First-principles data

Calculations on a tantalum-for-yttrium substitution in Y2Pd6P3 [P31m, #157] (1 of 6 replaced) with PBEsol yield an electronic density of states near the Fermi level (within about 0.4 eV) of 0.458 states/eV per atom.
With r2SCAN, we obtain for the WRu12 (001) surface [Im-3, #204] (3.6 Å thick film) an electronic density of states near the Fermi level (within about 0.2 eV) of 1.204 states/eV per atom.
With r2SCAN, we obtain for a (0001) thin film of TiGe2 (roughly 11 Å in thickness, outermost Ti sites occupied by V) an electronic density of states near the Fermi level (within about 0.2 eV) of 0.588 states/eV per atom, a near-E_F spin polarization of 15.56 % and a largest atomic spin magnetic moment of 2.100 μB.
When undoped MgSiO3 (enstatite, Pbca) is measured, the band gap is 8.8 eV (300 K, normal-incidence specular reflectance). Calculations on an antimony-for-silicon substitution in MgSiO3 ilmenite (1 of 8 replaced) with HSE06 yield a calculated maximum gap around the Fermi energy of 3.477 eV, a calculated highest occupied to lowest unoccupied eigenvalue gap of 1.559 eV, a net magnetic moment of the simulation cell (spin only) of 1 μB and a largest atomic spin magnetic moment of 0.369 μB.